DFT results

* CrAl3 intermetallic in #12: DFT-r2SCAN mean atomic volume 14.8 Å3/atom